{"formula": "[Cr(NH₃)₄(OH)(H₂O)]²⁺(aq)", "case": "octahedral, quartet", "xc": "ωB97M-V/SMD//B3LYP-D4 with no outer waters", "lowest Wiberg bond order from Cr to ammonia": 0.32, "highest Wiberg bond order from Cr to ammonia": 0.41, "Cr–OH Wiberg bond index": 0.61, "WBI(Cr–OH₂)": 0.28}